Simulation summary

Compound & Space group & Case & Method & Mean density of states in a window of roughly ±0.4 eV centred on E$_F$ [states/eV per atom] \\
\hline
TiZrCN & R3m, rhombohedral & B substituting for N (B$_{\mathrm{N}}$) (next to 6 Ti), 25% B-doped & PBEsol & 0.286 \\